Computed values

formula; space group; case; functional; result
WMoS3Se; Pmn21; sheet, 2 layers; HSE06+D3; "avg. NN distance rNN 2.404 Å; thickness between the outermost atoms 9.637 Å; mean interlayer spacing ⟨d⟩ 6.381 Å"
AlBP2(100) surface; Pmn21; 15.5-Å-thick slab; HSE06; "avg. NN distance rNN 2.057 Å; slab thickness between the outermost nuclei 14.82 Å; closest atom–atom distance 1.870 Å"
BaCo2Ge2; I4/mmm; (100) surface, 9.9 Å film; PBEsol; "avg. NN distance rNN 2.462 Å; slab thickness between the outermost nuclei 8.360 Å; closest atom–atom distance 2.195 Å"
Ca3RhIn3Ge2; -; (10-10) thin film, about 13 Å thick, orientation given in the ordered crystal's axes, with strontium in place of the outermost calcium; PBEsol; "avg. NN distance rNN 2.863 Å; thickness between the outermost atoms 11.86 Å; first-neighbor distance from a substitutional site to the film's host atoms 3.104 Å"
TiMoAlC(11-20) surface; P63mc; 4.5-Å-thick slab; r2SCAN; "avg. NN distance rNN 2.205 Å; slab thickness between the outermost nuclei 3.023 Å; closest atom–atom distance 1.982 Å"
KCaAs(100) surface; P4/nmm; 7.6-Å-thick slab; HSE06; "avg. NN distance rNN 2.984 Å; slab thickness between the outermost nuclei 5.141 Å; closest atom–atom distance 2.812 Å"
LaPdSn2(001) surface; Cmcm; 6.9-Å-thick slab; r2SCAN; "avg. NN distance rNN 2.837 Å; slab thickness between the outermost nuclei 5.095 Å; closest atom–atom distance 2.637 Å"
HfZr2S3Te3; P1; sheet, 2 layers; rVV10; "avg. NN distance rNN 2.660 Å; thickness between the outermost atoms 10.47 Å; mean interlayer spacing ⟨d⟩ 6.532 Å"